Computed values

When gaseous Bi(NMe2)3 (name: tris(dimethylamido)bismuth) is calculated with binary-encounter-Bethe (BEB) theory on G0W0 levels//ωB97X-D3(BJ) (remark: not checked against measurements), the total cross section for ionization by electron impact at 50 eV is 30.5 Å², the total cross section for ionization by electron impact at 70 eV is 31.9 Å², the total cross section for ionization by electron impact at 100 eV is 30.6 Å², the total cross section for ionization by electron impact at 200 eV is 23.9 Å², the total cross section for ionization by electron impact at 500 eV is 13.8 Å² and the total cross section for ionization by electron impact at 1000 eV is 8.32 Å². We ran binary-encounter-Bethe (BEB) theory on G0W0 levels//ωB97X-D3(BJ) on gaseous Mo(NtBu)2Me (name: bis(tert-butylimido)(methyl)molybdenum) (remark: not checked against measurements) and found that its total cross section for ionization by electron impact at 50 eV is 36.1 Å², its total cross section for ionization by electron impact at 70 eV is 37.8 Å², its total cross section for ionization by electron impact at 100 eV is 36.5 Å², its total cross section for ionization by electron impact at 200 eV is 28.7 Å², its total cross section for ionization by electron impact at 500 eV is 16.7 Å² and its total cross section for ionization by electron impact at 1000 eV is 10.1 Å². When gaseous Te(NH2)(OtBu) (name: amido(tert-butoxo)tellurium) is calculated with binary-encounter-Bethe (BEB) theory on Hartree-Fock orbitals with an ωB97M-V threshold (remark: not checked against measurements), the total cross section for ionization by electron impact at 50 eV is 17.9 Å², the total cross section for ionization by electron impact at 70 eV is 18.9 Å², the total cross section for ionization by electron impact at 100 eV is 18.4 Å², the total cross section for ionization by electron impact at 200 eV is 14.6 Å², the total cross section for ionization by electron impact at 500 eV is 8.53 Å² and the total cross section for ionization by electron impact at 1000 eV is 5.16 Å². When gaseous ZnCp2 (name: bis(cyclopentadienyl)zinc) is calculated with binary-encounter-Bethe (BEB) theory on G0W0 levels//ωB97X-D3(BJ) (remark: not checked against measurements), the total cross section for ionization by electron impact at 50 eV is 25.2 Å², the total cross section for ionization by electron impact at 70 eV is 26.7 Å², the total cross section for ionization by electron impact at 100 eV is 26.1 Å², the total cross section for ionization by electron impact at 200 eV is 21.2 Å², the total cross section for ionization by electron impact at 500 eV is 12.9 Å² and the total cross section for ionization by electron impact at 1000 eV is 7.95 Å². We ran binary-encounter-Bethe (BEB) theory on G0W0 levels//ωB97X-D3(BJ) on gaseous Si(NMe2)2 (name: bis(dimethylamido)silicon) (remark: not checked against measurements) and found that its total cross section for ionization by electron impact at 50 eV is 20.0 Å², its total cross section for ionization by electron impact at 70 eV is 20.9 Å², its total cross section for ionization by electron impact at 100 eV is 20.1 Å², its total cross section for ionization by electron impact at 200 eV is 15.7 Å², its total cross section for ionization by electron impact at 500 eV is 9.06 Å² and its total cross section for ionization by electron impact at 1000 eV is 5.46 Å². When gaseous HfH2 (name: hafnium dihydride) is calculated with binary-encounter-Bethe (BEB) theory on G0W0 levels//ωB97X-D3(BJ) (remark: not checked against measurements; spin-contaminated), the total cross section for ionization by electron impact at 50 eV is 7.50 Å², the total cross section for ionization by electron impact at 70 eV is 7.26 Å², the total cross section for ionization by electron impact at 100 eV is 6.61 Å², the total cross section for ionization by electron impact at 200 eV is 4.83 Å², the total cross section for ionization by electron impact at 500 eV is 2.69 Å² and the total cross section for ionization by electron impact at 1000 eV is 1.60 Å². When gaseous Mo(vtms)(CO)5 (name: pentacarbonyl(vinyltrimethylsilane)molybdenum) is calculated with binary-encounter-Bethe (BEB) theory on Hartree-Fock orbitals with an ωB97M-V threshold (remark: not checked against measurements), the total cross section for ionization by electron impact at 50 eV is 30.6 Å², the total cross section for ionization by electron impact at 70 eV is 33.3 Å², the total cross section for ionization by electron impact at 100 eV is 33.2 Å², the total cross section for ionization by electron impact at 200 eV is 27.2 Å², the total cross section for ionization by electron impact at 500 eV is 16.4 Å² and the total cross section for ionization by electron impact at 1000 eV is 10.1 Å². When gaseous Mo(C4H6)(CO)4 (name: (butadiene)tetracarbonylmolybdenum) is calculated with binary-encounter-Bethe (BEB) theory on G0W0 levels//ωB97X-D3(BJ) (remark: not checked against measurements), the total cross section for ionization by electron impact at 50 eV is 26.6 Å², the total cross section for ionization by electron impact at 70 eV is 28.6 Å², the total cross section for ionization by electron impact at 100 eV is 28.3 Å², the total cross section for ionization by electron impact at 200 eV is 23.1 Å², the total cross section for ionization by electron impact at 500 eV is 13.9 Å² and the total cross section for ionization by electron impact at 1000 eV is 8.50 Å².